Simulation summary

r²SCAN-L run on tetragonal Pt3Ti5 in P-4m2 finished: calculated band gap = 0.00 eV
rMS-RPBEl run on RuRh3Al4 in P4/mmm finished: calculated band gap = 0.00 eV
HSE03 run on cubic GaLa3C in Pm-3m finished: calculated band gap = 0.00 eV
DFT-HSE06 run on tetragonal MoW3GeSi7 in P4mm finished: calculated band gap = 0.00 eV